amorphous InGaZnO4 quenched at 270 K/ps, O atom (of a hydroxyl; neighbours In at 2.10 Å (which has 5 O), Zn at 2.14 Å (4 O), Zn at 2.23 Å (4 O); H at 0.975 Å; 0.97 Å from the defect) at interstitial H (charge +1; as a hydroxyl; nearest metals Zn at 2.3 Å, Zn at 2.6 Å, In at 2.7 Å, Ga at 2.7 Å and Zn at 2.7 Å), 1 eV broadening applied, energy calibrant: measured ZnO peak | LAK with a full core hole on r2SCAN geometries (remark: such values missed their lab check; a learned potential made the glass) | onset energy of the oxygen K-edge NEXAFS spectrum at the 0.25 Mb level: 533.15 eV | E_centroid (O K-edge XAS, 528–548 eV): 539.10 eV | photon energy hν of the single maximum in the O K-edge photoabsorption cross-section: 537.8 eV
amorphous Ga-Zn-O with Ga:Zn = 2:1, O atom (neighbours Ga at 1.85 Å (which has 4 O), Ga at 1.87 Å (4 O), Ga at 1.97 Å (5 O)) (the higher in binding energy of 2 such), quenched, defect-free, sample ID 3, 1 eV broadening applied, energy calibrant: measured ZnO peak | LAK with a full core hole on r2SCAN geometries (remark: such values missed their lab check; a learned potential made the glass) | onset energy of the oxygen K-edge NEXAFS spectrum at the 0.25 Mb level: 533.13 eV | E_centroid (O K-edge XAS, 528–548 eV): 538.58 eV | 1st peak energy in O K-XANES (of 2 peaks): 535.3 eV | energy position of oxygen K-edge XANES peak 2 of 2: 538.3 eV
amorphous Ga-Zn-O with Ga:Zn = 5:1, O atom (of a hydroxyl; neighbours Ga at 1.88 Å (which has 4 O), Ga at 1.91 Å (5 O); H at 0.997 Å; 1.0 Å from the defect) at interstitial H (charge +1; as a hydroxyl; nearest metals Ga at 2.5 Å, Ga at 2.6 Å, Ga at 2.6 Å, Ga at 2.7 Å and Ga at 3.3 Å), 1 eV broadening applied, energy calibrant: measured ZnO peak | LAK with a full core hole on r2SCAN geometries (remark: such values missed their lab check; a learned potential made the glass; includes a lasting rearrangement of the glass) | onset energy of the oxygen K-edge NEXAFS spectrum at the 0.25 Mb level: 533.61 eV | E_centroid (O K-edge XAS, 528–548 eV): 539.98 eV | 1st peak energy in O K-XANES (of 2 peaks): 535.1 eV | energy position of oxygen K-edge XANES peak 2 of 2: 540.2 eV
amorphous In-Zn-O with In:Zn = 5:1, O atom (of a hydroxyl; neighbours In at 2.15 Å (which has 5 O), In at 2.23 Å (5 O), In at 2.44 Å (6 O); H at 0.983 Å; 0.98 Å from the defect) at interstitial H (charge +1; as a hydroxyl; nearest metals In at 2.6 Å, In at 2.8 Å, In at 2.9 Å, In at 2.9 Å and In at 3.1 Å), 1 eV broadening applied, energy calibrant: measured ZnO peak | LAK with a full core hole on r2SCAN geometries (remark: such values missed their lab check; a learned potential made the glass) | onset energy of the oxygen K-edge NEXAFS spectrum at the 0.25 Mb level: 533.35 eV | E_centroid (O K-edge XAS, 528–548 eV): 539.27 eV | 1st peak energy in O K-XANES (of 3 peaks): 535.7 eV | energy position of oxygen K-edge XANES peak 2 of 3: 538.8 eV | O K-edge absorption peak energy (3rd of 3 peaks): 546.2 eV
amorphous Ga-Zn-O with Ga:Zn = 1:1, O atom (neighbours Ga at 1.84 Å (which has 4 O), Ga at 1.85 Å (4 O), Zn at 1.93 Å (4 O); 3.76 Å from the defect) at an O vacancy (charge +2; the missing O was bonded to 2 Ga and 1 Zn; nearest metals Ga at 1.9 Å, Zn at 2.0 Å, Ga at 2.7 Å, Ga at 3.3 Å and Zn at 3.4 Å), 1 eV broadening applied, energy calibrant: measured ZnO peak | LAK with a full core hole on r2SCAN geometries (remark: such values missed their lab check; a learned potential made the glass) | onset energy of the oxygen K-edge NEXAFS spectrum at the 0.25 Mb level: 532.83 eV | E_centroid (O K-edge XAS, 528–548 eV): 538.60 eV | 1st peak energy in O K-XANES (of 3 peaks): 536.8 eV | energy position of oxygen K-edge XANES peak 2 of 3: 543.0 eV | O K-edge absorption peak energy (3rd of 3 peaks): 545.2 eV
amorphous 1:4:1 indium-gallium-zinc oxide, O atom (neighbours Ga at 1.87 Å (which has 4 O), Ga at 1.90 Å (5 O), Zn at 2.00 Å (4 O)), quenched, defect-free, sample ID 4, 1 eV broadening applied, energy calibrant: measured ZnO peak | r2SCAN with half a core hole (remark: such values missed their lab check; a learned potential made the glass) | onset energy of the oxygen K-edge NEXAFS spectrum at the 0.25 Mb level: 532.75 eV | E_centroid (O K-edge XAS, 528–548 eV): 539.05 eV | 1st peak energy in O K-XANES (of 3 peaks): 535.4 eV | energy position of oxygen K-edge XANES peak 2 of 3: 538.6 eV | O K-edge absorption peak energy (3rd of 3 peaks): 545.0 eV